First-principles data

DFT-PBE predicts that ordered Hf₁.₅Zr₁.₅SiO₈ (C2) has a hole effective mass m_h* harmonically averaged over directions of 2.333 m0.
DFT-PBE gives ordered Si₂.₅Ge₀.₅C₂ (I-4) a hole effective mass m_h* harmonically averaged over directions of 0.637 m0, a G_H of 139.3 GPa, an isotropic Young's modulus in the Voigt–Reuss–Hill (VRH) scheme of 327.1 GPa, a stiffness matrix element C11 of 322.7 GPa and a stiffness matrix element C12 of 74.03 GPa.
DFT-PBEsol gives SnHfSi2O8 (Imm2) a hole effective mass m_h* harmonically averaged over directions of 1.573 m0.
DFT-r2SCAN gives Sr2HfZrO6 (I4/m) (+0.8% biaxial strain in the (001) plane) a hole effective mass m_h* harmonically averaged over directions of 2.199 m0, a strain energy of 1.661 meV per atom and an average in-plane normal stress (+ tensile, − compressive) of 2.384 GPa.